We ran PBE+D3(BJ) on InSn (P63/mmc) (-1% biaxial strain in the (11-20) plane) (remark: without LO-TO splitting) and found that its maximum zone-center phonon frequency (no LO-TO splitting) is 126 1/cm. We ran PET-MAD-S 1.6+D3(BJ) (machine-learned potential) on Sc2InGaY2N6 (C2) (remark: without LO-TO splitting) and found that its maximum zone-center phonon frequency (no LO-TO splitting) is 634 1/cm.